Calculated properties

Within WC, the (001) face of orthorhombic Mg5Rh6Cu [Immm] (6.5 Å thick layer) is found to have an electron work function of 4.2 eV.
Within PBEsol, the (101) face of tetragonal V5Mo4Rh [P4/mmm] (11.9 Å thick layer) is found to have an electron work function of 3.8 eV.
A sheet of monoclinic Hf2TiSe4Te2 [Cm] (2-layer-thick film) was studied in rev-vdW-DF2, where its electron work function equals 5.2 eV.
Within r2SCAN, the (10-10) surface of beta-Cr2N [P-31m] (12.3 Å film) is found to have an electron work function of 4.3 eV. Experimentally, Cr2N (P-31m) has a work function of 3.45 eV (film, 298 K, ion-plasma coating on steel, glow-discharge cleaned, contact potential difference).
The (101) face of tetragonal TaCu5 [P4/mmm] (10.5 Å thick layer) was studied in PBEsol, where its electron work function equals 4.6 eV.
Within r²SCAN+SOC, the (110) face of tetragonal HfZr4C4N [I4/mmm] (9.3 Å thick layer) is found to have an electron work function of 3.5 eV.
The (10-10) face of trigonal TiNb2Ru3 [P-3m1] (7.6 Å thick layer) was studied in PBEsol, where its electron work function equals 4.0 eV.
Within HSE06, the (100) surface of IrRh3 [I4/mmm] (7.6 Å film) is found to have an electron work function of 5.4 eV.
A sheet of monoclinic SbVS4 [C2/m] (1L) was studied in r²SCAN+D3(BJ), where its electron work function equals 6.2 eV.
Within HISS, a (001) film of Ni3Bi2Te2 (about 12 Å thick (on the ordered crystal's own axes), with P for the outermost Bi) is found to have an electron work function of 5.1 eV.
Within LDA, the (110) surface of Mn2Ag2AsS6 [C2/m] (10.1 Å film) (remark: not the ground state) is found to have an electron work function of 4.9 eV.
The (11-20) face of trigonal La6Co2Pd [P-31m] (3.5 Å thick layer) was studied in r2SCAN, where its electron work function equals 2.7 eV.
Within HSE06, the (110) surface of Sr2Zn3 [Cmce] (5.0 Å film) is found to have an electron work function of 2.4 eV.
The (100) face of monoclinic SrPt2SnAs [P2_1/m] (9.1 Å thick layer) was studied in LDA, where its electron work function equals 4.0 eV.
The (10-10) surface of V2CrB6 [P6/mmm] (17.8 Å film) was studied in PBEsol, where its electron work function equals 5.4 eV.
The (101) surface of Ta5W [P4/mmm] (12.4 Å film) was studied in vdW-DF3-opt1, where its electron work function equals 4.0 eV.
Within PBEsol, the (110) surface of Co2GaGe [Fm-3m] (8.1 Å film) is found to have an electron work function of 4.8 eV.
A Sb dopant on a Hf site (next to 6 Se) in a sheet of ordered Hf0.6Zr0.4S0.8Se1.2 (1 in every 6 substituted) was studied in HSE06 (remark: doubtful), where its electron work function equals 6.1 eV.
Within PBEsol, the (111) face of cubic Ti3Sb [Pm-3m] (7.1 Å thick layer) is found to have an electron work function of 4.1 eV.
A (001) film of Ni4Au2Sn7 (around 8 Å in thickness, indices relative to the ordered structure's axes, outermost Sn exchanged for In) was studied in PBEsol, where its electron work function equals 4.6 eV.
Within LDA, the (001) face of orthorhombic ScIrAl2 [Cmcm] (14.0 Å thick layer) is found to have an electron work function of 4.2 eV.
Within r2SCAN, the (101) surface of Ta4VMn5 [P4/mmm] (8.8 Å film) is found to have an electron work function of 3.9 eV.
The (10-11) surface of Pt2Cu [R-3m] (11.6 Å film) was studied in BEEF-vdW, where its electron work function equals 5.7 eV.
An As dopant on a Se site (next to 2 Ge and 1 Sn) in a sheet of ordered Sn0.5Ge0.5Se (1 in every 16 substituted) was studied in SG4, where its electron work function equals 4.3 eV.